Computed values

Q: What does PET-MAD-S 1.6 (machine-learned potential) give for CdAl3 (space group P-6m2)?
A: The incompressibility is 76 GPa.

Q: What does PET-OMAD-S (machine-learned potential) give for ScTi6W (space group P-6m2)?
A: The incompressibility is 120 GPa.